ωB97M-V/SMD//B3LYP-D4 with no outer waters gives aqueous [VOF₄(H₂O)]⁻ + H⁺ + e⁻ → [VF₄(OH)(H₂O)]⁻ (remark: this method missed its lab check; the method's mean absolute error on like measurements is 0.49 V) a standard electrode potential vs SHE of 0.77 V.
transition-state theory with Eckart tunneling on ωB97M-V//ωB97X-D3(BJ) gives the gas-phase ligand exchange SnHCl3 + SiH4 → SnH2Cl2 + SiH3Cl (remark: not checked against measurements) a log10 k_HPL at 100 °C (k in cm³/molecule/s) of -33.1, a log10 k_HPL at 200 °C (k in cm³/molecule/s) of -28.9, a log10 k_HPL at 300 °C (k in cm³/molecule/s) of -26.0 and a log10 k_HPL at 400 °C (k in cm³/molecule/s) of -24.0.
rev-vdW-DF2 predicts that the band of the skeletal bend at Y bonded to six O (mixed with the skeletal bend at Si bonded to three C and O; one mode per cell) at the reacting site after the step O-H* + SiMe3(NMe2) → O-SiMe3* + HNMe2 on hydroxylated bixbyite-type Y₂O₃(111) (3.1 bridging OH nm⁻²) (1.9 nm² cell) (remark: not checked against measurements; the product may have lower forms; less sure, as it couples to atoms that were held) has an absolute IR intensity A per cell (E-field perpendicular to the surface) of 1.5 km/mol.
HSE06 hybrid DFT predicts that a substitutional palladium impurity at the tin site in rutile SnO₂ (in its lowest form at each charge) (remark: not checked against measurements) has a ΔE^f (q = 0, hydrostatic, ΔV/V0 = -1.5%) of -95 meV, a ΔE^f (q = 0, hydrostatic, ΔV/V0 = +1.5%) of 90 meV, a change in defect formation energy at -2% biaxial strain in the (001) plane for charge state 0 of -165 meV, a change in defect formation energy at +2% biaxial strain in the (001) plane for charge state 0 of 147 meV, a ΔE^f (q = 0, σ ∥ [100], ε = -1%) of -17 meV and a ΔE^f (q = 0, σ ∥ [100], ε = +1%) of 16 meV.
HSE06 ΔSCF gives an O atom (bonded to 2 Si at 1.61 to 1.68 Å with an angle of 119°; 3.1 Å from the defect's centre; 0.4 Å into the amorphous SiO2 from the interface) at a Ge dangling bond (backed by two Si and one Ge) (charge -1; 0.9 Å into the Si0.25Ge0.75 from the interface) in a stack of SiO₂ on strain-relaxed Si₀.₂₅Ge₀.₇₅(001) (remark: atoms' shifts narrowly missed their lab check; one small model of the interface; the alloy is an ordered stand-in) an O 1s binding energy shift relative to the average inside the defect-free amorphous SiO₂ of -1.91 eV.
LAK on r2SCAN geometries predicts that an O atom (bonded to 1 In and 2 Ga; 2.89 Å from the defect) at an O vacancy holding one H (charge -1; as H on metal; the missing O was bonded to 3 Ga; nearest metals Ga at 1.8 Å, Ga at 1.8 Å, Ga at 2.0 Å, Ga at 3.3 Å and Ga at 3.6 Å) in amorphous oxide of In and Ga in the atomic ratio 1:5 (remark: such values missed their lab check; a learned potential made the glass; metals trap two of the electrons, and in HSE06 such forms are almost never as stable as charge +1) has a ¹⁷O quadrupolar coupling constant C_Q of 4.30 MHz.
LAK on r2SCAN geometries gives an O atom (bonded to 2 In and 1 Ga; 3.45 Å from the defect) at an O vacancy (charge +2; the missing O was bonded to 3 Ga; nearest metals Ga at 1.7 Å, Ga at 2.3 Å, Ga at 2.3 Å, Ga at 3.4 Å and Ga at 3.6 Å) in amorphous In-Ga-Zn oxide (In:Ga:Zn = 1:4:1) (remark: such values missed their lab check; a learned potential made the glass; the sign means little, as η is near 1) a ¹⁷O quadrupolar coupling constant C_Q of 4.12 MHz.
r2SCAN with semicore states gives an O atom (bonded to 1 Ga and 3 Zn at 1.90 to 2.03 Å) in amorphous oxide of Ga and Zn in the atomic ratio 1:1 (defect-free, quenched sample 3) (remark: such values missed their lab check; a learned potential made the glass) a ¹⁷O quadrupolar coupling constant C_Q of 2.99 MHz.